Calculated properties

compound, symmetry, system, method, remark, result
L12 Pt3Mn(3 1 1), -, 4.7 Å film, DFT (LDA), -, net magnetic moment μ 1.01 μB per atom
Ti2WAgAl8, P4mm, -, DFT (LDA), -, density of states within about 0.4 eV of the Fermi energy 0.573 states/eV per atom; largest single-site spin moment (m_max) 0.000 μ_B
ordered In0.5Ga0.5Se0.25Te0.75, P3m1, "lead at the indium position (Pb_In) (site 1 of 2), 1 in 8", vdW-DF-C09, "doubtful: the moment doesn't fit the electron count, so bands are partly filled on this k-mesh", total spin moment per cell 0.547 μ_B; largest single-site spin moment (m_max) 0.133 μ_B
MgCr2O4, Cmcm, "neutral O vacancy (next to 4 Cr), 42-atom cell", r2SCAN+rVV10, not the ground state, total spin moment per cell 36 μ_B; largest single-site spin moment (m_max) 2.548 μ_B
BiF2Cl(0 0 1), Cmcm, 10.8 Å film, HSEsol, -, E_vac − E_CBM 4.41 eV
ordered GaAs0.5Sb0.5, P1, "tin at the arsenic position (Sn_As) (site 2 of 2), 1 in 8", hybrid DFT (HSE06), -, substitutional energy 1.58 eV
Al4Mg2Sr3(0 1 0), C2/m, 7.2 Å film, DFT (r2SCAN), -, WF 2.80 eV
Co2Fe3Mn, Cmmm, -, PBEsol+DMFT, -, largest screened d-shell local moment in the paramagnetic phase 2.815 μ_B; largest instantaneous d-shell magnetic moment 3.178 μ_B
RhBO3, R-3c, "platinum at the rhodium position (Pt_Rh), 1 in 8", PET-OMat-S (machine-learned potential), -, substitutional energy 1.58 eV
AuZr3Hf3Sb2(10-10), P-62m, 6.7 Å film, DFT-PBEsol, -, WF 4.01 eV
CuRh4Sr2Sb3, P-4m2, "neutral vacant strontium site (Va_Sr), 30-atom cell", DFT (r2SCAN), -, density of states within about 0.4 eV of the Fermi energy 0.623 states/eV per atom
Pd6Ba2BAs, R-3m, "phosphorus at the boron position (P_B), 1 in 4", HISS, -, density of states within about 0.4 eV of the Fermi energy 0.339 states/eV per atom
Zn3Y, -, "(001)-oriented slab, about 10 Å thick, with Hg for the outermost Zn", TM, -, density of states within about 0.2 eV of the Fermi energy 0.547 states/eV per atom
Ni7GaP2, I4/mmm, "(100) surface, 7.2 Å film", optPBE-vdW, doubtful: it includes the strain energy of another functional's geometry, surface energy σ 1.72 J m⁻²
LaPd4Ge2, P42/mnm, "(001) surface, 5.9 Å film", DFT (r2SCAN), -, computed VBM–CBM gap 0.00 eV
ordered PtGe0.5Sn0.5, Pmmn, "neutral platinum antisite on the tin site (Pt_Sn), 32-atom cell, from the pure elements", r2SCAN+SOC, doubtful: it includes the strain energy of another functional's geometry, formation energy 1.41 eV
RhCo2Ni3Al6, P4mm, -, BEEF-vdW, -, density of states within about 0.4 eV of the Fermi energy 0.446 states/eV per atom; spin polarization near the Fermi level 6.24 %; largest single-site spin moment (m_max) 0.265 μ_B
MgPd2Cu, P4/mmm, "neutral Pd vacancy, 32-atom cell, from the pure elements", PET-OMAD-S (machine-learned potential), doubtful: it relaxed to a cell whose proportions differ from the given one's by over 8%, formation energy 1.51 eV
O1-nickel dioxide, -, "bromine at the oxygen position (Br_O), 8.33% Br", r2SCAN+D3(BJ), -, total spin moment per cell 1 μ_B; largest single-site spin moment (m_max) 0.309 μ_B
AlB2N3, Pm, "C substituting for N (site 4 of 6), 1 in 36", M08-HX, doubtful, computed max. energy gap near E_F 4.373 eV
Ga2Mn2Si, -, "(0001)-oriented slab, about 10 Å thick (on the ordered crystal's own axes), with Al for the outermost Ga", DFT-PBEsol, -, WF 4.07 eV
Cu2PtFe(1 1 0), P4mm, 3.8 Å film, DFT (LDA), -, net magnetic moment μ 0.85 μB per atom
Ba2SiO2S2(0 1 0), P2_1/m, 6.1 Å film, r2SCAN+D4, -, VBM depth below vacuum 5.42 eV
CuGeO3 (copper germanate), P2_1/c, "(0 1 0) surface, 6.8 Å film", HISS, -, E_vac − E_CBM 4.47 eV